DFT results

Ba₂SiS₄ in P2₁/m, Ga on the Si site (GaSi), 1 in every 4 substituted by r²SCAN (remark: doubtful) → net spin magnetisation per cell 0.925 μB
La₄Sc in I4/mmm by PET-OMat-S (machine-learned potential) → bulk modulus K 25 GPa
ordered Ba₁.₅Sr₀.₅NiO₄ in Amm2 by GGA-PBEsol → near-Fermi-level density of states (DOS, window half-width ≈ 0.4 eV) 0.937 states/eV per atom, DOS spin polarization near EF -20.63 %, maximum local spin moment 0.250 μB, alloy formation enthalpy from the I4/mmm parent compounds Ba₂NiO₄ and Sr₂NiO₄ 6.792 meV per atom
La₂ZrO₅ in Cmcm, neutral O vacancy (VO) (next to 3 La and 1 Zr), 32-site supercell by GGA-PBEsol → theoretical max. energy gap near EF 2.896 eV, theoretical energy of the lowest unoccupied state relative to the highest occupied state 0.734 eV
Hf₃Cu₄Si₄ in C2/m, neutral H at an interstitial site (Hᵢ), 33-site supercell by r²SCAN → maximum host-atom displacement 0.056 Å
ordered PtNiGe₀.₅Si₀.₅ in P4mm by HSE → near-Fermi-level density of states (DOS, window half-width ≈ 0.4 eV) 0.112 states/eV per atom
VNi₂Si₃ in P-4m2, Ti on the vanadium site (Ti_V), 1 in every 4 substituted by HSE → energy of substitution -1.11 eV
ZrNbSb in Pnma, (100) surface, 7.3 Å film by HSE (remark: doubtful: it includes the strain energy of another functional's geometry) → surface energy 2.26 J/m²
CoIr₃Pt₄Si₄ in I-42m by r²SCAN → ΔEf -0.49 eV atom⁻¹
ordered Ta₀.₇₅Nb₀.₂₅W in Pmmm, Cr on the Nb site (CrNb), 1 in every 4 substituted by MS-B86bl → near-Fermi-level density of states (DOS, window half-width ≈ 0.4 eV) 0.695 states/eV per atom
Cu2SiSe3 in Cmc21, (100) surface, 17.2 Å film by HSE → theoretical lowest direct bandgap 2.045 eV
Pt₅Ag₃ in Cmmm by HSE → near-Fermi-level density of states (DOS, window half-width ≈ 0.4 eV) 0.557 states/eV per atom